First-principles data

triclinic Ca₂HfBiO₆ (P1̄) (constrained to the Ba₂HfBiO₆ lattice) was studied in DFT (LDA), where its mean density of states in a window of roughly ±0.2 eV centred on EF equals 0.345 states/eV per atom.

Within rev-vdW-DF2, tetragonal MgRh₂CoC (P4/mmm) is found to have a mean density of states in a window of roughly ±0.2 eV centred on EF of 0.650 states/eV per atom, a DOS spin polarization near EF of -38.06 % and a max. atomic spin moment ms of 0.706 Bohr magnetons.